DFT results

Crystal; Space group; System; Theory; Remark; Result
Ti3InN; R-3m; S substitutional on N (S_N), 1-in-7 replacement; DFT (r2SCAN); -; largest single-site spin moment (m_max) 0.396 Bohr magnetons
Al4Hf2NbC6; R-3m; Pb substitutional on Al (Pb_Al) (4-fold site), 1-in-16 replacement; hybrid DFT (HSE06); -; DOS within ~0.4 eV of E_F 0.095 states/eV per atom
BaCuSnSb; P2_1/m; neutral interstitial Cu (Cu_i), 32-atom supercell; DFT (r2SCAN); -; largest atomic shift in the host crystal 0.374 Å
(001) V4AgTe8 surface; F-43m; thickness t = 5.4 Å; hybrid DFT (HSE06); doubtful: it includes the strain energy of another functional's geometry; γ_surf 0.29 J/m2